According to LAK, SrMg$_2$Sn$_2$ in I4/mmm, No. 139 (+2.4% uniaxial strain along [110], other dimensions held) has a DOS within ~0.2 eV of E$_F$ of 0.285 states/eV per atom, an E(ε) − E(0) of 2.791 meV/atom and a uniaxial stress (+ tensile, − compressive) of 1.341 GPa.
According to DFT (r2SCAN), Mo4Cu3Pt in Cmm2 (on the lattice of Mo4Ir3Pt) has a DOS within ~0.2 eV of E$_F$ of 0.624 states/eV per atom.
At the DFT-LDA level, CuAg in P$\bar{6}$m2, No. 187 shows a DOS within ~0.2 eV of E$_F$ of 0.298 states/eV per atom, a mean Fermi speed of 11.24 10⁵ m/s, a Voigt–Reuss–Hill shear modulus of 44.68 GPa, a VRH Young's modulus of 122.2 GPa, an elastic tensor component C$_{11}$ of 212.8 GPa and an elastic tensor component C$_{12}$ of 137.2 GPa.
At the MS2 level, HfTaIn$_4$ in P4/mmm, No. 123 (+2% biaxial strain in the (001) plane, other dimensions held) shows a DOS within ~0.2 eV of E$_F$ of 0.516 states/eV per atom.
According to DFT (r2SCAN), Cd$_2$Pb$_2$BiAs$_3$ in C2, No. 5 (on the lattice of Cd2Sn2BiAs3) has a DOS within ~0.2 eV of E$_F$ of 0.055 states/eV per atom.
According to HSEsol+SOC, W$_5$Mo in P$\bar{3}$m1, No. 164 has a DOS within ~0.2 eV of E$_F$ of 0.308 states/eV per atom.
According to WC, Cr$_2$PtAu$_5$ in I4/mmm, No. 139 has a DOS within ~0.2 eV of E$_F$ of 0.540 states/eV per atom, a spin polarisation near the Fermi level of 60.83 % and a maximum local spin moment of 3.677 μB.
At the SCAN level, YTa$_2$Ge$_2$ in I4/mmm, No. 139 shows a DOS within ~0.2 eV of E$_F$ of 0.259 states/eV per atom.
According to DFT-LDA, NiZn5 in R32 has a DOS within ~0.2 eV of E$_F$ of 0.320 states/eV per atom.
At the hybrid DFT (HSE06) level, GeSbSe$_3$ in R3m, No. 160 (on the lattice of GeSbTe3) shows a DOS within ~0.2 eV of E$_F$ of 0.861 states/eV per atom.
At the vdW-DF2 level, Zr$_2$InN in R3m, No. 160 shows a DOS within ~0.2 eV of E$_F$ of 0.497 states/eV per atom and a mean Fermi speed of 3.499 10⁵ m/s.
At the rev-vdW-DF2 level, Hf$_2$ZrN$_2$ in R$\bar{3}$m, No. 166 shows a DOS within ~0.2 eV of E$_F$ of 0.381 states/eV per atom.
At the LAK level, Tl$_4$As$_3$Bi in P$\bar{4}$3m, No. 215 shows a DOS within ~0.2 eV of E$_F$ of 0.123 states/eV per atom.
According to hybrid DFT (HSE06), AlIn3S4 in Pm-3m (remark: doubtful) has a DOS within ~0.2 eV of E$_F$ of 0.412 states/eV per atom.
At the DFT (r2SCAN) level, HfHgTe2 in R-3m shows a DOS within ~0.2 eV of E$_F$ of 0.126 states/eV per atom.
According to optB88-vdW, VCu$_3$ in Pm$\bar{3}$m, No. 221 has a DOS within ~0.2 eV of E$_F$ of 0.617 states/eV per atom, a mean Fermi speed of 3.772 10⁵ m/s, a spin polarisation near the Fermi level of -9.49 % and a maximum local spin moment of 2.307 μB.
According to BEEF-vdW, Cr3Si-type V$_3$Ni has a DOS within ~0.2 eV of E$_F$ of 1.534 states/eV per atom.
According to DFT (PBEsol), Y$_2$LaInO in P4/mmm, No. 123 has a DOS within ~0.2 eV of E$_F$ of 0.596 states/eV per atom, a Voigt–Reuss–Hill shear modulus of 45.08 GPa, a VRH Young's modulus of 114.3 GPa, an elastic tensor component C$_{11}$ of 141.1 GPa, an elastic tensor component C$_{12}$ of 68.61 GPa and an elastic tensor component C$_{13}$ of 41.20 GPa.
According to AM05, hcp Sn has a DOS within ~0.2 eV of E$_F$ of 0.491 states/eV per atom, an intraband plasma frequency ω$_p$ (isotropic average) of 10.42 eV, an unscreened plasma energy in the basal plane of 10.30 eV, an intraband plasma energy for polarisation parallel to the c axis of 10.66 eV, an orientationally averaged ρλ figure of merit of 6.799 10⁻¹⁶ Ω m² and a basal-plane ρλ of 6.972 10⁻¹⁶ Ω m².
At the revTPSS level, InAl$_3$N$_2$As$_2$ in P3m1, No. 156 (+1.2% shear strain between [1-100] and [11-20]) shows a DOS within ~0.2 eV of E$_F$ of 0.070 states/eV per atom.
At the AM05 level, ScPd$_2$Al$_3$ in P6/mmm, No. 191 shows a DOS within ~0.2 eV of E$_F$ of 0.435 states/eV per atom.
At the DFT (PBEsol) level, Zr2Co2Sn in Cmmm shows a DOS within ~0.2 eV of E$_F$ of 0.910 states/eV per atom, a Voigt–Reuss–Hill shear modulus of 50.38 GPa, a VRH Young's modulus of 134.2 GPa, a ν$_{VRH}$ of 0.332, a longitudinal wave speed c$_L$ in a polycrystal of 4.943 km/s and a v$_t$ (polycrystal) of 2.482 km/s.
According to r2SCAN-L, Zn$_2$CuAs in Fm$\bar{3}$m, No. 225 has a DOS within ~0.2 eV of E$_F$ of 0.223 states/eV per atom and a mean Fermi speed of 8.249 10⁵ m/s.
At the MS2 level, NaGaSn in P6$_3$/mmc, No. 194 shows a DOS within ~0.2 eV of E$_F$ of 0.080 states/eV per atom.